Calculated properties

rev-vdW-DF2 predicts that atomic H adsorbed on Co/Si-terminated CoSi(100) precovered with 3.4 CH2CHCH2 per nm² (1.17 nm² cell) has a d(H_ads–Co_surf), shortest of 1.62 Å.